First-principles data

optB88-vdW gives a (11-20) slab of hexagonal TaW2MoP4 (No. 187) (6.5 Å film) a calculated VBM–CBM gap of 0.00 eV.
HSE12s gives a (101) slab of tetragonal Ni8Sb (No. 139) (12.9 Å film) a calculated VBM–CBM gap of 0.00 eV.
hybrid DFT (HSE06) predicts that the (001) surface of Pd4Ag3 (I4/mmm) (14.0 Å film) has a calculated VBM–CBM gap of 0.00 eV.
HSE12 gives a (101) surface slab of PtIn2 (about 11 Å thick) a calculated VBM–CBM gap of 0.00 eV.
DFT (LDA) gives a sheet of Ge4SSe2Te (Pm) (1 layer) a calculated VBM–CBM gap of 1.22 eV.
DFT (r2SCAN) predicts that a (110) slab of monoclinic NiSn6Bi (No. 12) (3.4 Å film) has a calculated VBM–CBM gap of 0.00 eV.
DFT (LDA) gives a (11-20) slab of hexagonal TiPdGe (No. 186) (6.3 Å film) a calculated VBM–CBM gap of 0.00 eV.
hybrid DFT (HSE06) predicts that a (100) slab of tetragonal La2Au2Ga (No. 127) (11.8 Å film) has a calculated VBM–CBM gap of 0.00 eV.
DFT (PBEsol) predicts that a (110) slab of monoclinic Ba3Ga4Si2 (No. 12) (8.1 Å film) has a calculated VBM–CBM gap of 0.00 eV.
hybrid DFT (HSE06) gives tetragonal Ti6CN2 (No. 136) a calculated VBM–CBM gap of 0.00 eV.
hybrid DFT (HSE06) predicts that tetragonal Mg2Ru2Sn (No. 127) has a calculated VBM–CBM gap of 0.00 eV.
LDA (VWN) predicts that a nanosheet of rhombohedral Sr2TeBr2 (No. 166) (3 layers) (remark: doubtful: the result may owe much to the strain of another method's geometry) has a calculated VBM–CBM gap of 2.75 eV.
DFT (PBEsol) gives the (100) surface of Co5Cu2 (Immm) (6.2 Å film) a calculated VBM–CBM gap of 0.00 eV.
TM predicts that orthorhombic Na2LiNb3Rh3In3 (No. 44) has a calculated VBM–CBM gap of 0.64 eV.
hybrid DFT (HSE06) gives monoclinic Cs2Fe2IBr5 (No. 8) a calculated VBM–CBM gap of 2.59 eV.
r2SCAN+rVV10 gives a (001) slab of monoclinic Pt2Pd8Sn (No. 12) (5.9 Å film) a calculated VBM–CBM gap of 0.00 eV.
hybrid DFT (HSE06) gives a (010) slab of orthorhombic MgZnSe2 (No. 26) (14.2 Å film) a calculated VBM–CBM gap of 3.07 eV.
HISS predicts that a (100) slab of tetragonal LaAuAgGe2 (No. 119) (4.4 Å film) has a calculated VBM–CBM gap of 0.00 eV.
DFT (PBEsol) predicts that a (110) slab of orthorhombic RhSn4 (No. 68) (11.1 Å film) has a calculated VBM–CBM gap of 0.00 eV.
hybrid DFT (HSE06) gives a (110) surface slab of YScIrZn (about 10 Å thick, with Zr for the outermost Sc) a calculated VBM–CBM gap of 0.00 eV.
DFT (PBEsol) predicts that monoclinic Co3Ni8 (No. 12) has a calculated VBM–CBM gap of 0.00 eV.
rev-vdW-DF2 predicts that a nanosheet of monoclinic WVS4 (No. 8) (2 layers) has a calculated VBM–CBM gap of 0.00 eV.
HISS predicts that the (100) surface of InGa4P2As3 (I-4m2) (4.0 Å film) has a calculated VBM–CBM gap of 2.46 eV.
hybrid DFT (HSE06) predicts that the (110) surface of PdAu2Sn2Sb2 (C2/m) (11.8 Å film) has a calculated VBM–CBM gap of 0.00 eV.
hybrid DFT (HSE06) predicts that a (101) slab of tetragonal La2Sb (No. 129) (4.1 Å film) has a calculated VBM–CBM gap of 0.00 eV. When bulk La2Sb (I4/mmm) is measured, the band gap is 0 eV (a metal, no gap).
HSE12s gives a (100) slab of monoclinic Sc4TiO4Se4 (No. 12) (13.1 Å film) (remark: doubtful) a calculated VBM–CBM gap of 0.21 eV.
HSE12 predicts that a (110) slab of tetragonal MgZrAg (No. 129) (11.6 Å film) has a calculated VBM–CBM gap of 0.00 eV.
optB86b-vdW predicts that monoclinic Ba3Sr3Ir3Al2Ga (No. 8) has a calculated VBM–CBM gap of 0.00 eV.
hybrid DFT (HSE06) gives tetragonal TaCuZn2 (No. 99) a calculated VBM–CBM gap of 0.00 eV.
DFT (r2SCAN) predicts that a (100) slab of tetragonal Ru2CuAl3 (No. 129) (6.3 Å film) has a calculated VBM–CBM gap of 0.00 eV.
HLE16 gives a (100) slab of tetragonal Cd5STe4 (No. 119) (4.5 Å film) a calculated VBM–CBM gap of 2.48 eV.
DFT (r2SCAN) gives a (100) slab of tetragonal LaRuPdSi2 (No. 119) (8.2 Å film) a calculated VBM–CBM gap of 0.00 eV.